Simulation summary

HSE06 hybrid DFT predicts that Ba2HoCu3O6 (barium holmium copper oxide) (P4/mmm) (remark: 4f levels left out) has a theoretical band gap of 2.4 eV.